{"compound": "Mg₂MoO₅", "space_group": "Cmcm", "method": "DFT (PBEsol)", "mean electron mass [m_e]": 1.35}
{"compound": "Ti2Pt2GeSi", "space_group": "P-4m2", "method": "PET-OMAD-S (machine-learned potential)", "energy of formation [eV/atom]": -0.94}
{"compound": "MgSe", "space_group": "R3m", "method": "DFT (r2SCAN)", "density [g/cm³]": 3.261, "mean distance to the nearest neighbour [Å]": 2.574, "lattice constant a [Å]": 4.218, "lattice constant c [Å]": 51.19, "mean distance from the Mg site to its 4 nearest neighbours [Å]": 2.575, "observed": "MgSe (phase not stated): density 4.268 g/cm³"}
{"compound": "BiNbO₄", "space_group": "Cm", "method": "DFT (r2SCAN)", "lowest optical phonon at the zone centre (negative if imaginary) [cm⁻¹]": 101.9, "mean electronic relative permittivity": 4.888, "long-wavelength refractive index (mean over directions)": 2.211}